LiCaP(10-10) (P-62m), 12.0 Å thin film by DFT (PBEsol) -> surface energy 1.08 J/m2
fluorite-type Al2Cu(110) (Fm-3m), 8.1 Å thin film by rev-vdW-DF2 (remark: doubtful: it includes the strain energy of another functional's geometry) -> surface energy 1.45 J/m2
TiAl(001) (C2/m), 4.3 Å thin film by DFT-LDA (remark: doubtful: it includes the strain energy of another functional's geometry) -> surface energy 2.33 J/m2
ZrPtSi(010) (Pnma), 7.8 Å thin film by DFT (PBEsol) (remark: doubtful: it includes the strain energy of another functional's geometry) -> surface energy 2.54 J/m2